First-principles data

ordered Sn₀.₂₅Si₀.₇₅ (space group P-4m2), neutral vacancy on the Sn sublattice, 32-atom supercell, Si-rich conditions by DFT-PBEsol (remark: doubtful: it includes the strain energy of another functional's geometry) → formation enthalpy 3.16 eV
Al₈Co₃ (space group C2/m), neutral vacancy on the Co sublattice (next to 11 Al and 1 Co), 33-atom supercell, Co-rich conditions by DFT-r2SCAN (remark: doubtful: it includes the strain energy of another functional's geometry) → formation enthalpy 2.03 eV
Ti2CN (space group R-3m), neutral C vacancy, 28-atom cell, from the pure elements by PET-OMAD-S (machine-learned potential) → formation enthalpy 1.21 eV
ordered In₀.₅Ga₀.₅As₀.₅Sb₀.₅ (space group P3m1), neutral vacancy on the As sublattice (next to 1 Ga and 3 In), 32-atom cell, chemical potentials of the pure elements by PET-OMat-S (machine-learned potential) → formation enthalpy 2.12 eV
Al₂NP (space group P3m1), neutral O at an interstitial site, -2% biaxial strain in the (0001) plane of the ordered structure, 36-atom supercell, referenced to the pure elements by PBE+D3 (remark: doubtful: it includes the strain energy of another functional's geometry) → formation enthalpy -1.78 eV
ordered Al₁.₅In₀.₅O₃ (space group R3), neutral vacancy on the O sublattice (4-fold site), 40-atom cell, chemical potentials of the pure elements by SevenNet-l3i5 (machine-learned potential) → formation enthalpy 5.23 eV
Ta2AsP (space group Imm2), neutral Ta interstitial, 36-atom cell, from the pure elements by PET-MAD-S 1.6 (machine-learned potential) → formation enthalpy 6.76 eV
WHfS₂Se₂ (space group P3m1), neutral vacancy on the Se sublattice (next to 3 Hf), 24-atom cell, chemical potentials of the pure elements by optB88-vdW (remark: doubtful: it includes the strain energy of another functional's geometry) → formation enthalpy 2.00 eV
MgZn5O6 (space group R3), neutral Zn vacancy (site 3 of 3), 24-atom cell, from the pure elements by DFT-PBE → formation enthalpy 5.48 eV
CuInY₂ (space group P4/mmm), neutral Cu-on-In antisite, 32-atom cell, chemical potentials of the pure elements by r²SCAN+SOC (remark: doubtful: it includes the strain energy of another functional's geometry) → formation enthalpy 0.66 eV
ScGe₂SbTe₅ (space group P3m1), neutral vacancy on the Sb sublattice, 36-atom cell, chemical potentials of the pure elements by rev-vdW-DF2 (remark: doubtful) → formation enthalpy 1.25 eV
ordered Al₀.₅Ga₀.₅N (space group P3m1), neutral vacancy on the Al sublattice (site 2 of 2), 32-atom cell, chemical potentials of the pure elements by RPBE (remark: doubtful: it includes the strain energy of another functional's geometry) → formation enthalpy 8.64 eV
Sn2SSe3 (space group P3m1), neutral S vacancy, 24-atom cell, from the pure elements by PET-OMat-S+D3(BJ) (machine-learned potential) → formation enthalpy 1.62 eV
silicon (space group I4₁/amd), neutral H at an interstitial site, (001) biaxial strain ε = +1%, 32-atom cell, relative to the pure elements by DFT-r2SCAN (remark: doubtful: it includes the strain energy of another functional's geometry) → formation enthalpy 1.56 eV
CuAl₂ (space group P-3m1), neutral vacancy on the Al sublattice, biaxially strained by +2% in the (0001) plane ({111} in cubic notation), cell of 27 atoms, aluminum-rich conditions by PBE+D3 (remark: doubtful: it includes the strain energy of another functional's geometry) → formation enthalpy 1.64 eV
wurtzite MgSe (space group P63mc), neutral Mg interstitial, 36-atom cell, Mg-rich by PET-OMat-S (machine-learned potential) → formation enthalpy 2.39 eV